First-principles data

BHI₂* on Mo(321) by detailed balance with unit sticking on r2SCAN+rVV10//rev-vdW-DF2 (remark: the same calculation in rev-vdW-DF2 missed its lab check on binding energies; some starts fell apart, so it may be short-lived) → desorption rate constant at 200 °C, log10(k/s⁻¹) 0.7, desorption rate constant at 300 °C, log10(k/s⁻¹) 3.5, desorption rate constant at 400 °C, log10(k/s⁻¹) 5.4